First-principles data

Calculations on a (100)-oriented LuNi<sub>4</sub>Sn surface (F-43m) with r2SCAN (remark: on (100), nearest to Lu and Ni) yield a barrier to splitting adsorbed NH3 in r2SCAN of 0.78 eV and a transition-state energy for splitting NH3 in r2SCAN of -0.35 eV.

Calculations on LGS (La<sub>3</sub>Ga<sub>5</sub>SiO<sub>14</sub>) (P3) with r2SCAN yield a shear modulus of 46 GPa and a Young's modulus of 118 GPa.

Calculations on Ti<sub>9</sub>Pt<sub>2</sub>C<sub>8</sub> (R-3m) with r2SCAN yield a shear modulus of 127 GPa and a Young's modulus of 324 GPa.

Calculations on a (210)-oriented MgBeS<sub>2</sub> surface (Pna2<sub>1</sub>) with r2SCAN yield a surface energy of 0.56 J/m².